DFT results

Mg3HfAu4 (space group P4/mmm), Ag substituting for Mg (site 1 of 2), 1 in 12 by r2SCAN+rVV10 -> N(E) within ~0.4 eV of E<sub>F</sub> 0.432 states/eV per atom